A (100)-oriented surface of V₃Cr₂Ga [P4/mmm, No. 123] (outermost layer 3 V, subsurface Cr₂Ga and, on the other side, outermost layer Cr₂Ga, subsurface 3 V) was studied in DFT-r2SCAN, where its avg. surface energy γ_s equals 2.33 J m⁻² and its mean tensile surface stress τ (in-plane average) equals 1.0 N/m.

A (021)-oriented surface of CuTiSn₂S₅ [Cmc2₁, No. 36] (outermost layer Sn, subsurface S and, on the other side, outermost layer S, subsurface S, Sn and S) was studied in r2SCAN+rVV10, where its avg. surface energy γ_s equals 0.38 J m⁻² and its mean tensile surface stress τ (in-plane average) equals 0.3 N/m.

A (0001)-oriented surface of LaMgPd₂Ge₂ [P3̄m1, No. 164] (outermost layer La, subsurface Ge and, on the other side, outermost layer Ge, subsurface Pd) was studied in DFT-r2SCAN, where its avg. surface energy γ_s equals 1.35 J m⁻² and its mean tensile surface stress τ (in-plane average) equals 0.5 N/m.

Within DFT-r2SCAN, a (111)-oriented surface of Hf₃TaN [Pm3̄m, No. 221] (outermost layer N, subsurface Hf₃Ta and, on the other side, outermost layer Hf₃Ta, subsurface N) is found to have an avg. surface energy γ_s of 2.52 J m⁻² and a mean tensile surface stress τ (in-plane average) of 0.9 N/m.

A (11̄0)-oriented surface of Ba₂YMoO₆ [P1̄, No. 2] (outermost layer O, subsurface YMoO₂ and, on the other side, outermost layer O, subsurface 2 Ba) was studied in r2SCAN+U, where its avg. surface energy γ_s equals 1.01 J m⁻², its position of filled surface states above the valence band edge equals 0.16 eV and its mean tensile surface stress τ (in-plane average) equals 0.8 N/m.

Within DFT-r2SCAN, a (011)-oriented surface of MgZr₃PdPt₂In₂ [Amm2, No. 38] (outermost layer half a plane of In, subsurface Pt and, on the other side, outermost layer half a plane of In, subsurface ZrPdIn) is found to have an avg. surface energy γ_s of 1.64 J m⁻² and a mean tensile surface stress τ (in-plane average) of 1.6 N/m.

Within DFT-r2SCAN, a (112̄0)-oriented surface of ErMgPd [P6̄2m, No. 189] (outermost layer Mg, subsurface 2 Er and, on the other side, outermost layer 2 Mg, subsurface 3 Pd) is found to have an avg. surface energy γ_s of 1.10 J m⁻² and a mean tensile surface stress τ (in-plane average) of 1.3 N/m.

Within DFT-r2SCAN, the (10-10) surface of CrNb3S6 [P6322] (ending in Nb2S4 over CrNb2S4 and, on the other side, ending in CrNb2S4 over CrNb2S4) is found to have an avg. surface energy γ_s of 1.56 J m⁻² and a mean tensile surface stress τ (in-plane average) of 0.1 N/m.

Within DFT-r2SCAN, a (311)-oriented surface of half-Heusler ErAuSn (outermost layer half a plane of Au, subsurface Sn and, on the other side, outermost layer half a plane of Au, subsurface Er) is found to have an avg. surface energy γ_s of 1.50 J m⁻² and a mean tensile surface stress τ (in-plane average) of 0.5 N/m.

A (0001)-oriented surface of Mg₂B [P3̄m1, No. 164] (outermost layer Mg, subsurface Mg, Mg and 2 B and, on the other side, outermost layer Mg, subsurface 2 B) was studied in DFT-r2SCAN, where its avg. surface energy γ_s equals 0.74 J m⁻² and its mean tensile surface stress τ (in-plane average) equals 1.2 N/m.

The (101) surface of NiIrO4 [I41md] (ending in Ni over O and, on the other side, ending in O over IrO2, O and Ir) was studied in DFT-r2SCAN, where its avg. surface energy γ_s equals 1.52 J m⁻² and its mean tensile surface stress τ (in-plane average) equals -0.4 N/m.

Within DFT-r2SCAN, a (0001)-oriented surface of Ca₃AgAl₃Ge₂ [P6̄2m, No. 189] (outermost layer Ca₃Ag, subsurface Al₃Ge₂ and, on the other side, outermost layer Al₃Ge₂, subsurface Ca₃Ag) is found to have an avg. surface energy γ_s of 1.43 J m⁻² and a mean tensile surface stress τ (in-plane average) of 1.0 N/m.

Within DFT-r2SCAN, a (001)-oriented surface of Y₆Mg₅Bi [Immm, No. 71] (outermost layer Y₂Mg, subsurface Mg and, on the other side, outermost layer Y₂MgBi, subsurface Y₂Mg) is found to have an avg. surface energy γ_s of 0.92 J m⁻² and a mean tensile surface stress τ (in-plane average) of 0.6 N/m.

A (110)-oriented surface of Pr₅GeSi₂ [I4/mcm, No. 140] (outermost layer half a plane of Pr, subsurface Pr₂Ge₂ and, on the other side, outermost layer half a plane of Pr, subsurface Si) was studied in DFT-r2SCAN, where its avg. surface energy γ_s equals 1.12 J m⁻² and its mean tensile surface stress τ (in-plane average) equals 0.9 N/m.

Within DFT-r2SCAN, a (001)-oriented surface of MnIr₅Al₄ [P4/mmm, No. 123] (outermost layer half a plane of Al, subsurface Ir) is found to have an avg. surface energy γ_s of 2.84 J m⁻² and a mean tensile surface stress τ (in-plane average) of 3.4 N/m.

A (010)-oriented surface of Sr₄Zn₃Al [Pmm2, No. 25] (outermost layer Sr₂Zn₂, subsurface Sr₂ZnAl and, on the other side, outermost layer Sr₂ZnAl, subsurface Sr₂Zn₂) was studied in DFT-r2SCAN, where its avg. surface energy γ_s equals 0.64 J m⁻² and its mean tensile surface stress τ (in-plane average) equals 0.1 N/m.

Within DFT-r2SCAN, a (111̄)-oriented surface of Ba₂NdRuO₆ [C2/m, No. 12] (outermost layer O, subsurface NdRuO₂ and, on the other side, outermost layer O, subsurface 2 Ba) is found to have an avg. surface energy γ_s of 1.00 J m⁻² and a mean tensile surface stress τ (in-plane average) of 0.8 N/m.

The (110) surface of Ba4Cu3Ge20 [Pm-3n] (ending in BaCu over Ge and, on the other side, ending in Ge over 2 Ge) was studied in DFT-r2SCAN, where its avg. surface energy γ_s equals 0.80 J m⁻² and its mean tensile surface stress τ (in-plane average) equals 0.1 N/m.

Within DFT-r2SCAN, a (100)-oriented surface of ordered W₀.₅Mo₂.₅Al [P4̄m2, No. 115] (outermost layer Mo, subsurface WMoAl and, on the other side, outermost layer Mo₂Al, subsurface Mo) is found to have an avg. surface energy γ_s of 3.00 J m⁻² and a mean tensile surface stress τ (in-plane average) of 2.6 N/m.

Within DFT-r2SCAN, a (001)-oriented surface of ZrTiSi₂Se₂ [P4mm, No. 99] (outermost layer Se, subsurface Ti and, on the other side, outermost layer Se, subsurface Zr) is found to have an avg. surface energy γ_s of 0.11 J m⁻² and a mean tensile surface stress τ (in-plane average) of 1.2 N/m.

A (110)-oriented surface of DyCu₄Ag [F4̄3m, No. 216] (outermost layer DyCu₂Ag, subsurface 2 Cu and, on the other side, outermost layer 2 Cu, subsurface DyCu₂Ag) was studied in DFT-r2SCAN, where its avg. surface energy γ_s equals 1.65 J m⁻² and its mean tensile surface stress τ (in-plane average) equals 0.9 N/m.

A (100)-oriented surface of Nb₉Ni₄Ge [I4/mcm, No. 140] (outermost layer Nb, subsurface Nb and 2 Ni and, on the other side, outermost layer Ni, subsurface Nb) was studied in DFT-r2SCAN, where its avg. surface energy γ_s equals 2.71 J m⁻² and its mean tensile surface stress τ (in-plane average) equals 1.3 N/m.

A (001)-oriented surface of La₂CuSbS₆ [P2₁/c, No. 14] (outermost layer half a plane of S, subsurface CuSb and, on the other side, outermost layer half a plane of S, subsurface La₂S₂) was studied in DFT-r2SCAN, where its avg. surface energy γ_s equals 0.52 J m⁻² and its mean tensile surface stress τ (in-plane average) equals 0.0 N/m.

Within DFT-r2SCAN, the (010) surface of Ti3GaN [Cmcm] (ending in 2 Ga over 2 Ti and, on the other side, ending in 2 Ti over Ti) is found to have an avg. surface energy γ_s of 2.42 J m⁻² and a mean tensile surface stress τ (in-plane average) of 1.8 N/m.

Within r2SCAN+U, a (010)-oriented surface of Ba₂YWO₆ [C2/m, No. 12] (outermost layer O, subsurface 2 Ba and, on the other side, outermost layer YWO₄, subsurface O) is found to have an avg. surface energy γ_s of 1.07 J m⁻², a position of filled surface states above the valence band edge of 0.37 eV and a mean tensile surface stress τ (in-plane average) of 0.6 N/m.

A (201̄)-oriented surface of Cu₂In₂Te₃S [C2, No. 5] (outermost layer Cu, subsurface S and, on the other side, outermost layer Te, subsurface In, Te and In) was studied in r2SCAN+rVV10, where its avg. surface energy γ_s equals 0.53 J m⁻² and its mean tensile surface stress τ (in-plane average) equals -0.1 N/m.

A (011)-oriented surface of ordered YMg₀.₂₅Zn₀.₇₅ [Pmmm, No. 47] (outermost layer Mg (out of YMg), subsurface YZn and, on the other side, outermost layer Y (out of YMg), subsurface YZn) was studied in DFT-r2SCAN, where its avg. surface energy γ_s equals 1.22 J m⁻² and its mean tensile surface stress τ (in-plane average) equals 0.7 N/m.

A (021)-oriented surface of Ti₃GaC [Cmcm, No. 63] (outermost layer half a plane of Ti, subsurface Ti and, on the other side, outermost layer Ga, subsurface half a plane of Ti and C) was studied in DFT-r2SCAN, where its avg. surface energy γ_s equals 2.45 J m⁻² and its mean tensile surface stress τ (in-plane average) equals 1.3 N/m.

A (001)-oriented surface of Ca₂FePtO₆ [P2₁/c, No. 14] (outermost layer Ca₂O₂, subsurface 2 O and, on the other side, outermost layer 2 O, subsurface FePt) was studied in DFT-r2SCAN, where its avg. surface energy γ_s equals 1.26 J m⁻² and its mean tensile surface stress τ (in-plane average) equals 2.4 N/m.

Within DFT-r2SCAN, a (110)-oriented surface of Th6Mn23-type Zr₆Fe₂₃ (outermost layer Zr₂Fe₁₁, subsurface 2 Fe and, on the other side, outermost layer 2 Fe, subsurface 2 Zr) is found to have an avg. surface energy γ_s of 2.39 J m⁻² and a mean tensile surface stress τ (in-plane average) of 1.6 N/m.

Within DFT-r2SCAN, a (101̄1)-oriented surface of BaLaZn₂Ge₂ [P3̄m1, No. 164] (outermost layer La, subsurface Zn and, on the other side, outermost layer Zn, subsurface Ge) is found to have an avg. surface energy γ_s of 0.95 J m⁻² and a mean tensile surface stress τ (in-plane average) of 0.5 N/m.

A (110)-oriented surface of L12 Zr₃Al (outermost layer ZrAl, subsurface 2 Zr and, on the other side, outermost layer 2 Zr, subsurface ZrAl) was studied in DFT-r2SCAN, where its avg. surface energy γ_s equals 2.00 J m⁻² and its mean tensile surface stress τ (in-plane average) equals 2.1 N/m.